Cu6MgAl (Fm-3m)
functional: DFT-PBEsol
N(E) within ~0.2 eV of EF: 0.298 states/eV per atom
G_Hill: 44.74 GPa
Hill Young's modulus EH: 120.7 GPa
elastic stiffness c11: 158.0 GPa
elastic stiffness c12: 121.4 GPa
elastic stiffness c44: 80.08 GPa

alpha-Pd3Nb, +5.4% shear strain between [110] and [001]
functional: revTPSS
N(E) within ~0.2 eV of EF: 0.463 states/eV per atom
⟨vF⟩: 4.560 10⁵ m/s

CoLuC2 (Amm2), +2.25% shear strain between [001] and [010]
functional: DFT-PBEsol
N(E) within ~0.2 eV of EF: 0.398 states/eV per atom
elastic strain energy: 2.618 meV atom⁻¹
σ_shear: 3.386 GPa

Mo2NbTi (Fm-3m)
functional: DFT-PBEsol
N(E) within ~0.2 eV of EF: 1.092 states/eV per atom
⟨vF⟩: 5.129 10⁵ m/s

ZnPd3 (Pm-3m)
functional: revTPSS
remark: doubtful
N(E) within ~0.2 eV of EF: 0.937 states/eV per atom
⟨vF⟩: 3.314 10⁵ m/s

Sc2Te (P63mc)
functional: r2SCAN+D3(BJ)-ATM
N(E) within ~0.2 eV of EF: 1.305 states/eV per atom

TiSeTe (P3m1)
functional: mBEEF
N(E) within ~0.2 eV of EF: 0.360 states/eV per atom
⟨vF⟩: 3.324 10⁵ m/s

Al4CuMo (R-3m)
functional: DFT (LDA)
N(E) within ~0.2 eV of EF: 0.467 states/eV per atom

InTi2LaC (P4/mmm), on the lattice of LaTi2AlC
functional: DFT (LDA)
N(E) within ~0.2 eV of EF: 0.987 states/eV per atom
electron spin polarization in an energy window around EF: 2.17 %
largest local magnetic moment (spin contribution): 0.059 Bohr magnetons

MoN (P63/mmc), +2.4% biaxial strain in the (11-20) plane
functional: MS-PBEl
N(E) within ~0.2 eV of EF: 0.375 states/eV per atom
elastic strain energy: 26.08 meV atom⁻¹
average in-plane stress (tensile positive): 17.15 GPa

A15 V3Si, +1.6% uniaxial strain along [111]
functional: hybrid DFT (HSE06)
N(E) within ~0.2 eV of EF: 1.096 states/eV per atom
elastic strain energy: 2.686 meV atom⁻¹
longitudinal stress in uniaxial tension (+) or compression (−): 2.865 GPa

ScY3Ag2 (P4/mmm)
functional: hybrid DFT (HSE06)
N(E) within ~0.2 eV of EF: 0.778 states/eV per atom